Computed values

compound & symmetry & system & functional & remark & result & experiment \\
\hline
PtNb2S4Se2 & C2/m & - & PBEsol+DMFT & - & largest long-lived d-shell local moment in the paramagnetic state 0.056 Bohr magnetons; largest instantaneous d-shell magnetic moment 1.656 Bohr magnetons; quasiparticle mass enhancement 1/Z 1.043 & - \\
SrCuAs & P63/mmc & (11-20) surface, 8.4 Å film & MGGAC & - & E_vac − E_CBM 2.44 eV & - \\
AlB2-type HfB2(10-11) & P6/mmm & 14.9 Å thick film & r2SCAN+SOC & - & WF 4.30 eV & HfB2 (P6/mmm): work function 3.83 eV \\
D022 NbAl3 & - & - & HSEsol & - & DOS within ~0.4 eV of EF 0.125 states/eV per atom & - \\
CdSe & Fm-3m & Ta substituting for Cd, 1 in 27 & r2SCAN+rVV10+SOC & - & energy of substitution 0.88 eV & - \\
La6Sn3O2(101) & I4/mmm & 9.5 Å thick film & PBEsol & - & WF 2.20 eV & - \\
V6WGe & Pm-3 & neutral W-on-V antisite, 32-atom cell, from the pure elements & PBEsol & - & energy of formation 0.30 eV & - \\
Mg3CdSeTe3 & Amm2 & - & PBEsol & - & polycrystalline longitudinal sound velocity 3.663 km/s; vt (polycrystal) 1.732 km/s; Debye temperature from elastic wave velocities 183.1 K & - \\
SrIrIn2Ga2 & Pmma & - & BEEF-vdW & doubtful: it includes the strain energy of another functional's geometry & formation energy from the elements -0.42 eV atom⁻¹ & - \\
TiTaNb2N4 & P4mm & neutral V_N (next to 1 Nb, 1 Ta and 4 Ti), relative to the pure elements, supercell of 32 atoms & HSE06 & doubtful: it includes the strain energy of another functional's geometry & energy of formation 2.37 eV & - \\
Cd5S2Se3 & I-4m2 & neutral Cd vacancy (next to 4 Se), 30-atom cell & vdW-DF2 & - & computed largest gap near EF 0.835 eV; computed highest occupied to lowest unoccupied eigenvalue gap 0.000 eV & - \\
1T-NbS2 & - & Ru_Nb, substituted fraction x = 1/9 & LDA & - & DOS within ~0.4 eV of EF 0.412 states/eV per atom & - \\